Calculated properties

At the rev-vdW-DF2 level, the band of the O-H stretch of weakly hydrogen-bonded OH bonded to Si (the lower in wavenumber of 2 such; one mode per cell) at the reacting site before the step O-H* + Hf(MeCp)2Me(OMe) → O-Hf(MeCp)Me(OMe)* + MeCpH on hydroxylated α-cristobalite SiO2(101) (single silanols, 4.9 OH/nm²) (1.6 nm² cell) (remark: not checked against measurements) shows an I_IR per cell (E ⊥ surface) of 17 km/mol.